When Mg2NaKAs2 (P4mm) (-1.5% biaxial strain in the (100) plane) is calculated with GGA-PBEsol (remark: doubtful), the harmonic mean of the directional hole effective masses is 0.300 mₑ. We ran GGA-PBEsol on ZnMgSi2O6 (C2/c) and found that its harmonic mean of the directional hole effective masses is 4.898 mₑ. We ran LDA on HgPbS2 (R3m) and found that its harmonic mean of the directional hole effective masses is 0.856 mₑ. We ran GGA-PBEsol on delafossite CuScO2 (R-3m) (remark: doubtful) and found that its harmonic mean of the directional hole effective masses is 0.900 mₑ. We ran GGA-PBEsol on H4NF Ih (remark: doubtful) and found that its harmonic mean of the directional hole effective masses is 5.533 mₑ. When Mg3SeTe2 (C222) is calculated with GGA-PBE, the harmonic mean of the directional hole effective masses is 0.522 mₑ. When Sr2HfSnO6 (Fm-3m) is calculated with GGA-PBEsol (remark: doubtful), the harmonic mean of the directional hole effective masses is 1.189 mₑ. We ran r²SCAN on Nb2LiKO6 (C2) (+1.6% biaxial strain in the (001) plane) (remark: doubtful) and found that its harmonic mean of the directional hole effective masses is 1.944 mₑ. We ran RPBE on zinc blende aluminum arsenide (F-43m) (+1.6% biaxial strain in the (110) plane) and found that its harmonic mean of the directional hole effective masses is 0.208 mₑ, its strain energy Es is 5.708 meV per atom and its average of the two in-plane principal stresses (tension taken as positive) is 2.140 GPa. We ran GGA-PBEsol on Al4Ga4P7As (P3m1) (-0.5% uniaxial strain along [0001]) and found that its harmonic mean of the directional hole effective masses is 0.278 mₑ, its strain energy Es is 0.278 meV per atom and its axial stress under uniaxial loading (tensile positive) is -0.811 GPa. We ran GGA-PBEsol on Ti2SiGeO8 (Immm) (+1.5% biaxial strain in the (001) plane) and found that its harmonic mean of the directional hole effective masses is 1.654 mₑ, its strain energy Es is 8.476 meV per atom and its average of the two in-plane principal stresses (tension taken as positive) is 9.746 GPa. When AlGaLa2O6 (P4/mmm) is calculated with GGA-PBEsol (remark: doubtful), the harmonic mean of the directional hole effective masses is 0.904 mₑ. When GaLiCs2H4F2 (C2/m) is calculated with PBE+D4 (remark: doubtful), the harmonic mean of the directional hole effective masses is 0.966 mₑ. When sinoite (disilicon dinitride oxide) (+3% biaxial strain in the (100) plane, other dimensions held) is calculated with GGA-PBEsol, the harmonic mean of the directional hole effective masses is 2.179 mₑ, the strain energy Es is 21.44 meV per atom and the average of the two in-plane principal stresses (tension taken as positive) is 9.861 GPa. When SnSi4Ge5 (I-4m2) (+1.5% biaxial strain in the (001) plane) is calculated with GGA-PBE (remark: doubtful: the gap is so narrow that the bands may be inverted), the harmonic mean of the directional hole effective masses is 0.078 mₑ. We ran rSCAN on In2SiO5 (Pnma) and found that its harmonic mean of the directional hole effective masses is 3.711 mₑ. When Sn9Si3O16 (C222) (-3% biaxial strain in the (001) plane) is calculated with GGA-PBEsol, the harmonic mean of the directional hole effective masses is 1.195 mₑ, the strain energy Es is 16.17 meV per atom and the average of the two in-plane principal stresses (tension taken as positive) is -6.413 GPa. When cubic calcium titanate (at 1.5 GPa) is calculated with LDA (remark: doubtful), the harmonic mean of the directional hole effective masses is 1.099 mₑ. When octalithium plumbate (R-3) (at 2.5 GPa) is calculated with LAK, the harmonic mean of the directional hole effective masses is 1.657 mₑ. We ran PW91 on ZrTiO4 (Cmmm) and found that its harmonic mean of the directional hole effective masses is 1.982 mₑ. We ran r2SCAN+rVV10 on GaB2N3 (Fmm2) and found that its harmonic mean of the directional hole effective masses is 1.094 mₑ. We ran GFN1-xTB (tight binding) on ZrSi5C6 (P3m1) and found that its harmonic mean of the directional hole effective masses is 1.254 mₑ, its elastic modulus C11 is 347.5 GPa, its elastic modulus C12 is 111.0 GPa, its elastic modulus C13 is 81.37 GPa and its elastic modulus C33 is 345.5 GPa. When strontium aluminum tantalate (P4/mmm) is calculated with revPBE (remark: doubtful), the harmonic mean of the directional hole effective masses is 1.289 mₑ. When Al2GaInN4 (Pm) is calculated with LDA, the harmonic mean of the directional hole effective masses is 0.574 mₑ. We ran GGA-PBEsol on GeSiO4 (P21/c) (remark: doubtful) and found that its harmonic mean of the directional hole effective masses is 1.316 mₑ. We ran optB88-vdW on W3MoS6Se2 (P3m1) and found that its harmonic mean of the directional hole effective masses is 0.812 mₑ. When ScSb3SeTe5 (Cm) is calculated with LDA, the harmonic mean of the directional hole effective masses is 0.514 mₑ. When Sn3SiO8 (C2/m) is calculated with GLLB-SC, the harmonic mean of the directional hole effective masses is 1.770 mₑ. We ran GGA-PBEsol on AlGaInP3 (C2221) and found that its harmonic mean of the directional hole effective masses is 0.237 mₑ, its G_VRH is 41.95 GPa, its E_VRH is 106.9 GPa, its maximum phonon frequency at Γ (simulation cell) is 418.0 1/cm and its energy relative to the Imm2 ordering is 0.555 meV per atom. We ran GGA-PBEsol on GeSi2 (Imma) and found that its harmonic mean of the directional hole effective masses is 0.171 mₑ. When TiSiO4 (P21/c) is calculated with GGA-PBEsol, the harmonic mean of the directional hole effective masses is 1.694 mₑ. We ran GGA-PBE on HfZr3O8 (P-43m) (remark: doubtful) and found that its harmonic mean of the directional hole effective masses is 2.386 mₑ.